First-principles data

[r2SCAN meta-GGA] tetragonal Ga₄YN₅ (space group I4/m), with the lattice vectors of ScGa₄N₅: min. optical phonon freq. at Γ (imag. as negative) = -124.2 cm⁻¹, mean high-frequency relative permittivity = 7.571, direction-averaged n(0) = 2.752
[DFT (PBEsol)] epsilon-SnAg₃ (space group Pmmn): min. optical phonon freq. at Γ (imag. as negative) = 65.74 cm⁻¹
[HSE06 hybrid DFT] orthorhombic SnIn₂TeO₈ (space group Cmmm): min. optical phonon freq. at Γ (imag. as negative) = 109.3 cm⁻¹
[r2SCAN meta-GGA] ZrIrLiAl (space group F-43m), on the lattice of ZrIrCuAl: min. optical phonon freq. at Γ (imag. as negative) = 152.7 cm⁻¹
[r²SCAN+D3(BJ)] monoclinic SnKFI₂ (space group P2₁/m), ε_biax = +3% in the (001) plane: min. optical phonon freq. at Γ (imag. as negative) = 32.70 cm⁻¹
[EAM (force field)] TaAu (space group P4/mmm), on the lattice of TaPt (remark: doubtful: it relaxed to a cell whose proportions differ from the given one's by over 8%): min. optical phonon freq. at Γ (imag. as negative) = 78.07 cm⁻¹
[MACE-MPA-0 (machine-learned potential)] monoclinic CrTiNa₂S₄ (space group P2/m), with the lattice vectors of Na₂TiCrSe₄: min. optical phonon freq. at Γ (imag. as negative) = 35.64 cm⁻¹
[PET-MAD-S 1.6 (machine-learned potential)] orthorhombic Rh₅Ti (space group Cmmm): min. optical phonon freq. at Γ (imag. as negative) = 130.8 cm⁻¹
[PET-OMat-S (machine-learned potential)] trigonal InAl₅As₆ (space group P3̄1m), uniaxial [11̄00] strain of -2%: min. optical phonon freq. at Γ (imag. as negative) = 54.39 cm⁻¹
[DFT (PBEsol)] trigonal Ga₃Cu₂ (space group P3̄m1), [0001] axis strained by +2.25%, remaining dimensions unchanged: min. optical phonon freq. at Γ (imag. as negative) = 86.24 cm⁻¹
[r²SCAN+D3(BJ)] trigonal MoHfS₃Te (space group P3m1), pressure: 0.5 GPa: min. optical phonon freq. at Γ (imag. as negative) = 24.22 cm⁻¹
[MACE-MPA-0 (machine-learned potential)] rhombohedral Au₂GeSb (space group R3m): min. optical phonon freq. at Γ (imag. as negative) = 46.61 cm⁻¹
[DFT (PBEsol)] cubic Pd₂ScY (space group Fm3̄m): min. optical phonon freq. at Γ (imag. as negative) = 70.03 cm⁻¹, average distance an electron travels between collisions at 300 K = 6.482 nm
[PET-OMat-S (machine-learned potential)] trigonal Al₂NP (space group P3m1): min. optical phonon freq. at Γ (imag. as negative) = 150.7 cm⁻¹
[HSE06 hybrid DFT] trigonal CMo₂ (space group P3̄m1), +1.5% biaxial strain parallel to (101̄0), zero out-of-plane strain: min. optical phonon freq. at Γ (imag. as negative) = 189.5 cm⁻¹
[HSE03+SOC] monoclinic SnCsFBr₂ (space group P2₁/m), pressure: 3 GPa: min. optical phonon freq. at Γ (imag. as negative) = 38.00 cm⁻¹
[r²SCAN+rVV10] trigonal Sc₂Sn₂S₅ (space group P3̄m1): min. optical phonon freq. at Γ (imag. as negative) = 45.69 cm⁻¹
[DFT (PBEsol)] Na6OSe2 (space group P-3m1), on the lattice of Na6OTe2: min. optical phonon freq. at Γ (imag. as negative) = -63.41 cm⁻¹
[HSE06 hybrid DFT] tetragonal ZrSc₂CdO (space group P4/mmm): min. optical phonon freq. at Γ (imag. as negative) = 132.5 cm⁻¹
[PET-MAD-S 1.6 (machine-learned potential)] hexagonal MgBaOPo (space group P6₃mc), +3% biaxial strain parallel to (0001), zero out-of-plane strain: min. optical phonon freq. at Γ (imag. as negative) = 36.56 cm⁻¹
[rVV10] trigonal PtSn₂Zr₂S₁₀ (space group P3̄m1): min. optical phonon freq. at Γ (imag. as negative) = 15.65 cm⁻¹
[vdW-DF] tetragonal Au₂MgCa (space group P4/mmm), +1.2% [100]/[001] shear strain: min. optical phonon freq. at Γ (imag. as negative) = 57.48 cm⁻¹
[DFT (PBEsol)] orthorhombic Zn₂CdS₂Se (space group Imm2): min. optical phonon freq. at Γ (imag. as negative) = 52.80 cm⁻¹, κl,avg (300 K) = 8.847 W/m-K, isotropic average of the lattice thermal conductivity tensor at 300 K in the absence of isotopic disorder = 9.171 W/m-K
[DFT (PBEsol)] cubic CuMo₂Ti (space group F4̄3m): min. optical phonon freq. at Γ (imag. as negative) = 167.5 cm⁻¹
[DFT (PBEsol)] rhombohedral Al₄MgAs₄Se (space group R3m): min. optical phonon freq. at Γ (imag. as negative) = 37.99 cm⁻¹, mean high-frequency relative permittivity = 8.576, direction-averaged n(0) = 2.929, linear birefringence (e-ray index minus o-ray index) = -0.067
[rev-vdW-DF2] rhombohedral zirconium(IV) sulfide (space group R3̄m), pressure: 1.5 GPa: min. optical phonon freq. at Γ (imag. as negative) = 154.1 cm⁻¹
[PET-MAD-S 1.6 (machine-learned potential)] tetragonal V₂ZrHfSi₂ (space group I4mm), with the lattice vectors of HfZrNb₂Si₂: min. optical phonon freq. at Γ (imag. as negative) = 109.9 cm⁻¹
[PET-OMat-S (machine-learned potential)] rhombohedral Sc₃LuO₆ (space group R3̄): min. optical phonon freq. at Γ (imag. as negative) = 114.9 cm⁻¹, κl,avg (300 K) = 6.768 W/m-K, lattice contribution to the thermal conductivity normal to the c axis at 300 K = 7.653 W/m-K, lattice thermal conductivity parallel to c (300 K) = 4.998 W/m-K, isotropic average of the lattice thermal conductivity tensor at 300 K in the absence of isotopic disorder = 6.770 W/m-K
[DFT (PBEsol)] trigonal Al₃NiRu₂ (space group P3̄m1), pressure: 5 GPa: min. optical phonon freq. at Γ (imag. as negative) = 193.5 cm⁻¹
[DFT (PBEsol)] rhombohedral CrRbS₂ (space group R3m), ε_biax = +2% in the (101̄0) plane: min. optical phonon freq. at Γ (imag. as negative) = 77.65 cm⁻¹
[DFT (PBEsol)] triclinic KCs₃H₄O₄ (space group P1): min. optical phonon freq. at Γ (imag. as negative) = 46.32 cm⁻¹, mean high-frequency relative permittivity = 2.978, direction-averaged n(0) = 1.726
[rVV10] trigonal PtZrS₃Te (space group P3m1): min. optical phonon freq. at Γ (imag. as negative) = 28.28 cm⁻¹